First-principles data

* gaseous GeF2Br2, name: dibromodifluorogermane: r2SCAN-D4//ωB97X-D3(BJ) (remark: not checked against measurements) AIE 10.92 eV, EA_vert 0.83 eV, adiabatic electron affinity (AEA) 2.26 eV, vertical photodetachment energy of the anion 3.60 eV
* an O vacancy in amorphous InGaZnO4 (cooled at 270 K/ps), 168-atom sample no. 5: r2SCAN + transition-state theory (remark: a learned potential made the glass; not checked against measurements; corrected for the glass's own relaxation; a lower path may be missing) log₁₀ D_eff (cm² s⁻¹) at 100 °C, accounting for trapping in charge state 0, with the Fermi level at the conduction-band minimum -15.3, log₁₀ D_eff (cm² s⁻¹) at 200 °C, accounting for trapping in charge state 0, with the Fermi level at the conduction-band minimum -12.6, log₁₀ D_eff (cm² s⁻¹) at 300 °C, accounting for trapping in charge state 0, with the Fermi level at the conduction-band minimum -11.0, log₁₀ D_eff (cm² s⁻¹) at 400 °C, accounting for trapping in charge state 0, with the Fermi level at the conduction-band minimum -9.9
* a-In–Ga–Zn–O with cation ratio In:Ga:Zn = 1:3:2, Ga atom (bonded to 4 O; 3.93 Å from the defect) at interstitial H (charge -1; as H on metal; nearest metals Zn at 1.8 Å, In at 1.8 Å, Ga at 2.6 Å, Zn at 2.9 Å and Zn at 3.0 Å): HSE06 on r2SCAN geometries (remark: such values missed their lab check; a learned potential made the glass; usually not the lowest form at this charge; the sign means little, as η is near 1) ⁷¹Ga NMR quadrupolar coupling parameter C_Q 9.6 MHz
* shorted FeCAP made of (111)-oriented Pca21 Hf0.5Zr0.5O2 and Ru(0001) electrodes, 6 cation planes thick, ordered alloy, hcp Ru strained to fit the film, abrupt single-domain model, polarization counted from cubic fluorite, with Si in place of all the outermost cations at its top interface, at the bottom electrode: RPBE on r2SCAN+rVV10 geometries (remark: the same calculation in r2SCAN+rVV10 missed its lab check; includes any change in the interface's bonding) ferroelectric modulation of the electron barrier height (polarisation away from minus towards the electrode) -0.10 eV
* C-type Dy2O3, tantalum at the dysprosium position (Ta_Dy), at the 24d position, 6 × O at ⟨d⟩ = 2.28 Å: DD-RSH-CAM q_max (stable charge states) 2 e, lowest stable charge state -1 e
* gas-phase dissociation CuEt⁺ → Cu + C2H5⁺: ωB97M-V//ωB97X-D3(BJ) (remark: not checked against measurements) 0 K dissociation energy 2.17 eV
* C (space group Fd-3m), sodium at an interstitial site (Na_i): DD-RSH-CAM (remark: the carriers may be the host's own; a lower state may be missing; this method missed its lab check) (+/0) donor level above the valence band 4.09 eV, (+/0) donor level below the conduction band 1.47 eV
* orthorhombic Pca2_1 HfO2:Sc (6.25% of cation sites) with compensating vacancies on 1.56% and additional uncompensated vacancies on 1.56% of the O sites, zero stress, single Hf30Sc2O62 SQS, single domain, axis 1 ∥ long axis, axis 3 ∥ P (fluorite reference): DFT (PBEsol) (remark: not checked against measurements) 33 component of the piezoelectric stress tensor e -1.29 C m⁻², 31 component of the piezoelectric stress tensor e -1.27 C m⁻², 32 component of the piezoelectric stress tensor e -1.25 C m⁻², 15 component of the piezoelectric stress tensor e -0.18 C m⁻², 24 component of the piezoelectric stress tensor e 0.69 C m⁻²